Simulation summary

According to a fit to the RPA's screening (on r²SCAN's bands), Zr3SnO8 in No. 1 has a screening wavenumber of 1.46 Å⁻¹.
At the a fit to the RPA's screening (on r²SCAN's bands) level, AgHgS in No. 12 shows a screening wavenumber of 1.25 Å⁻¹.